PET-OMAD-S+D3(BJ) (machine-learned potential) gives ordered In0.125Ga0.875Te0.25Se0.75 (space group P3m1, #156) (under 4 GPa pressure) a volume of 22.6 Å³/atom.

SevenNet-l3i5 (machine-learned potential) gives ZrTi4Co (space group P4/mmm) (remark: without LO-TO splitting) a top optical phonon of 250 cm-1.

r²SCAN+D3(BJ) predicts that NiAs-type AlAs (biaxial ε_∥ = -2%, (0001) plane) has a density of states within about 0.2 eV of the Fermi level of 0.186 states/eV per atom, a mean Fermi velocity of 6.215 10⁵ m/s and a mean in-plane stress, positive in tension of -3.546 GPa.

r2SCAN meta-GGA predicts that ordered Hg0.5Zn0.5S (space group P63mc, #186) has a shear modulus (Hill average) of 22.65 GPa, a Young's modulus (Hill average) of 60.95 GPa, an elastic constant C11 of 90.56 GPa, an elastic constant C12 of 49.24 GPa and an elastic constant C13 of 47.75 GPa.